F substituting for one Rh atom 0.7 Å beneath the stepped Rh(211) surface, F relaxes off the site
functional: r2SCAN+rVV10 on rescaled rev-vdW-DF2 geometries
remark: the same calculation in rev-vdW-DF2 missed its lab check on pure metals; the slab may have a lower magnetic state; metastable, as the impurity lies lower away from the site
substitution energy (F taken from gaseous HF minus ½ H2, Rh returned to solid Rh): 1.14 eV
segregation energy (from the like site 4.5 Å deep, negative if this site is favored): -2.40 eV

Al in place of one Si atom in the top plane of the Co/Si-terminated CoSi2(110) surface
functional: rev-vdW-DF2
remark: this method missed its lab check on pure metals
substitution energy (Al taken from solid Al, Si returned to solid Si): -0.03 eV
segregation energy (from the like site 3.8 Å deep, negative if this site is favored): -0.06 eV

ferromagnetic Ni(100) slab with one Ti-for-Ni substitution 3.4 Å below the surface
functional: BEEF-vdW on rescaled rev-vdW-DF2 geometries
remark: the same calculation in rev-vdW-DF2 missed its lab check on pure metals
substitution energy (Ti taken from solid Ti, Ni returned to ferromagnetic solid Ni): -1.44 eV
segregation energy (from the like site 5.2 Å deep, negative if this site is favored): 0.02 eV

Al in place of one Ni atom 4.2 Å below the Al/Ni-terminated NiAl(110) surface
functional: BEEF-vdW on rescaled rev-vdW-DF2 geometries
remark: the same calculation in rev-vdW-DF2 missed its lab check on pure metals
substitution energy (Al taken from solid Al, Ni returned to ferromagnetic solid Ni): 1.66 eV

substitutional Ga atom in the top layer of Pd(111)
functional: r2SCAN+rVV10 on rescaled rev-vdW-DF2 geometries
remark: the same calculation in rev-vdW-DF2 missed its lab check on pure metals
substitution energy (Ga taken from gaseous GaH3 minus 3/2 H2, Pd returned to solid Pd): -3.87 eV
segregation energy (from the like site 4.5 Å deep, negative if this site is favored): -0.11 eV

single Sn_Si defect 5.1 Å beneath the Si-terminated PtSi(011) surface, axes b < a < c
functional: BEEF-vdW on rescaled rev-vdW-DF2 geometries
remark: the same calculation in rev-vdW-DF2 missed its lab check on pure metals
substitution energy (Sn taken from solid α-Sn, Si returned to solid Si): 0.93 eV

Rh at an Zr site in a-Ru50Zr50, mean over sites
functional: r²SCAN
remark: not checked against measurements; a learned potential made the glass; only 1 site gave a value
substitution energy (against bulk Rh and bulk Zr): 1.18 eV

γ-TiAl(110) slab with one Ru-for-Al substitution 5.5 Å from its Al-terminated surface, indices of the four-atom cell
functional: BEEF-vdW on rescaled rev-vdW-DF2 geometries
remark: the same calculation in rev-vdW-DF2 missed its lab check on pure metals
substitution energy (Ru taken from solid Ru, Al returned to solid Al): -0.18 eV

P in place of one Mo atom 1.4 Å below the Mo(100) surface
functional: r2SCAN+rVV10 on rescaled rev-vdW-DF2 geometries
remark: the same calculation in rev-vdW-DF2 missed its lab check on pure metals
substitution energy (P taken from gaseous PH3 minus 3/2 H2, Mo returned to solid Mo): -0.21 eV
segregation energy (from the like site 4.6 Å deep, negative if this site is favored): -0.55 eV

Zn in place of one Si atom 2.3 Å below the Mo/Si-terminated tetragonal MoSi2(110) surface
functional: r2SCAN+rVV10 on rescaled rev-vdW-DF2 geometries
remark: the same calculation in rev-vdW-DF2 missed its lab check on pure metals
substitution energy (Zn taken from solid Zn, Si returned to solid Si): 1.32 eV
segregation energy (from the like site 4.5 Å deep, negative if this site is favored): 0.10 eV

single Ti-for-Si substitution 1.6 Å under the mixed Ni–Si termination of NiSi(010), axes b < a < c
functional: r2SCAN+rVV10 on rescaled rev-vdW-DF2 geometries
remark: the same calculation in rev-vdW-DF2 missed its lab check on pure metals
substitution energy (Ti taken from solid Ti, Si returned to solid Si): 0.34 eV
segregation energy (from the like site 5.0 Å deep, negative if this site is favored): -0.40 eV

one Mo atom filling a monovacancy 2.1 Å beneath the Cu(111) surface
functional: RPBE on rescaled rev-vdW-DF2 geometries
remark: the same calculation in rev-vdW-DF2 missed its lab check on pure metals
substitution energy (Mo taken from solid Mo, Cu returned to solid Cu): 1.89 eV
segregation energy (from the like site 4.1 Å deep, negative if this site is favored): 0.09 eV

substitutional Ru atom in the top layer of W(100)
functional: r2SCAN+rVV10 on rescaled rev-vdW-DF2 geometries
remark: the same calculation in rev-vdW-DF2 missed its lab check on pure metals
substitution energy (Ru taken from solid Ru, W returned to solid W): -0.54 eV
segregation energy (from the like site 4.6 Å deep, negative if this site is favored): -1.16 eV

C-substituted C54-TiSi2(111) (Si-terminated, one Si → C, site depth 3.1 Å), axes a < b < c, C relaxes off the site
functional: rev-vdW-DF2
remark: this method missed its lab check on pure metals; the clean surface is partly reconstructed
substitution energy (C taken from gaseous CH4 minus 2 H2, Si returned to solid Si): 3.60 eV
segregation energy (from the like site 4.4 Å deep, negative if this site is favored): -0.27 eV

substitutional Pt at a top-layer Si site of the Si-terminated tetragonal WSi2(112) surface
functional: rev-vdW-DF2
remark: this method missed its lab check on pure metals; metastable, as the impurity lies lower away from the site
substitution energy (Pt taken from solid Pt, Si returned to solid Si): 0.36 eV
segregation energy (from the like site 4.4 Å deep, negative if this site is favored): -1.51 eV

one tungsten atom incorporated on the tantalum sublattice of Al3Ta at 1.3 Å below the aluminum-terminated (110) face
functional: r2SCAN+rVV10 on rescaled rev-vdW-DF2 geometries
remark: the same calculation in rev-vdW-DF2 missed its lab check on pure metals
substitution energy (W taken from solid W, Ta returned to solid Ta): 0.74 eV
segregation energy (from the like site 4.0 Å deep, negative if this site is favored): 0.09 eV

substitutional As atom in the top layer of Ru(10-10)
functional: r2SCAN+rVV10 on rescaled rev-vdW-DF2 geometries
remark: the same calculation in rev-vdW-DF2 missed its lab check on pure metals
substitution energy (As taken from gaseous AsH3 minus 3/2 H2, Ru returned to solid Ru): -2.62 eV
segregation energy (from the like site 4.6 Å deep, negative if this site is favored): -2.86 eV

Ru on Ni's site in amorphous Ni55W45, mean over sites
functional: r²SCAN
remark: not checked against measurements; a learned potential made the glass
substitution energy (against bulk Ru and bulk Ni): 0.11 eV

Ni in place of one Si atom 2.1 Å below the Ru/Si-terminated CsCl-type RuSi(110) surface
functional: r2SCAN+rVV10 on rescaled rev-vdW-DF2 geometries
remark: the same calculation in rev-vdW-DF2 missed its lab check on pure metals
substitution energy (Ni taken from ferromagnetic solid Ni, Si returned to solid Si): 1.44 eV
segregation energy (from the like site 4.2 Å deep, negative if this site is favored): -0.03 eV

Sb_Co in CoSi(100) (Co/Si-terminated, site depth 0.1 Å), Sb relaxes off the site
functional: RPBE on rescaled rev-vdW-DF2 geometries
remark: the same calculation in rev-vdW-DF2 missed its lab check on pure metals; the clean slab may be magnetic; metastable, as the impurity lies lower away from the site
substitution energy (Sb taken from gaseous SbH3 minus 3/2 H2, Co returned to ferromagnetic solid Co): -0.56 eV

substitutional C at a top-layer Ni site of the Ni-terminated δ-Ni2Si(100) surface, axes b < a < c, C relaxes off the site
functional: BEEF-vdW on rescaled rev-vdW-DF2 geometries
remark: the same calculation in rev-vdW-DF2 missed its lab check on pure metals; the clean slab may be magnetic
substitution energy (C taken from gaseous CH4 minus 2 H2, Ni returned to ferromagnetic solid Ni): 3.26 eV

single Mo-for-Sc substitution 4.9 Å under the mixed Al–Sc termination of Al3Sc(111)
functional: RPBE on rescaled rev-vdW-DF2 geometries
remark: the same calculation in rev-vdW-DF2 missed its lab check on pure metals
substitution energy (Mo taken from solid Mo, Sc returned to solid Sc): 1.32 eV

Si-terminated IrSi(011) with one Si atom in the surface plane replaced by Mo, axes b < a < c
functional: BEEF-vdW on rescaled rev-vdW-DF2 geometries
remark: the same calculation in rev-vdW-DF2 missed its lab check on pure metals
substitution energy (Mo taken from solid Mo, Si returned to solid Si): 2.60 eV

Mo substituting for one Ir atom 2.2 Å beneath the stepped Ir(211) surface
functional: rev-vdW-DF2
remark: this method missed its lab check on pure metals
substitution energy (Mo taken from solid Mo, Ir returned to solid Ir): -1.40 eV
segregation energy (from the like site 4.6 Å deep, negative if this site is favored): -0.29 eV

Na at an Ti site in a-TiN, mean over sites
functional: r²SCAN
remark: not checked against measurements; a learned potential made the glass
substitution energy (against bulk Na and bulk Ti): 2.35 eV

single Ta_Al defect 4.0 Å beneath the Al-terminated Al3Ti(110) surface
functional: r2SCAN+rVV10 on rescaled rev-vdW-DF2 geometries
remark: the same calculation in rev-vdW-DF2 missed its lab check on pure metals
substitution energy (Ta taken from solid Ta, Al returned to solid Al): 0.62 eV

single Sn_Si defect 1.9 Å beneath the Si-terminated TaSi2(10-12) surface
functional: RPBE on rescaled rev-vdW-DF2 geometries
remark: the same calculation in rev-vdW-DF2 missed its lab check on pure metals
substitution energy (Sn taken from solid α-Sn, Si returned to solid Si): 1.90 eV
segregation energy (from the like site 4.2 Å deep, negative if this site is favored): 0.08 eV

single W-for-Co substitution 2.1 Å under the mixed Al–Co termination of CoAl(110)
functional: rev-vdW-DF2
remark: this method missed its lab check on pure metals
substitution energy (W taken from solid W, Co returned to ferromagnetic solid Co): 2.00 eV
segregation energy (from the like site 4.1 Å deep, negative if this site is favored): -1.05 eV

one iodine atom incorporated on the nickel sublattice of NiSi2 at 3.8 Å below the silicon-terminated (111) face, I relaxes off the site
functional: BEEF-vdW on rescaled rev-vdW-DF2 geometries
remark: the same calculation in rev-vdW-DF2 missed its lab check on pure metals; a host atom moved far off its site; metastable, as a structure with a displaced host atom lies lower
substitution energy (I taken from gaseous HI minus ½ H2, Ni returned to ferromagnetic solid Ni): 6.25 eV

one Cl atom filling a monovacancy 2.2 Å beneath the Ti(0001) surface, Cl relaxes off the site
functional: BEEF-vdW on rescaled rev-vdW-DF2 geometries
remark: the same calculation in rev-vdW-DF2 missed its lab check on pure metals; magnetic, but relaxed without spin; a whole plane shifted sideways, so it may depend on the slab's size; metastable, as a structure with a displaced host atom lies lower
substitution energy (Cl taken from gaseous HCl minus ½ H2, Ti returned to solid Ti): 1.23 eV

Pd in place of one Ru atom 4.3 Å below the Al-terminated RuAl(100) surface
functional: RPBE on rescaled rev-vdW-DF2 geometries
remark: the same calculation in rev-vdW-DF2 missed its lab check on pure metals
substitution energy (Pd taken from solid Pd, Ru returned to solid Ru): -0.91 eV

Si at an Ta site in a-Ta75Si25, mean over sites
functional: RPBE on r2SCAN geometries
remark: not checked against measurements; a learned potential made the glass
substitution energy (against bulk Si and bulk Ta): -0.02 eV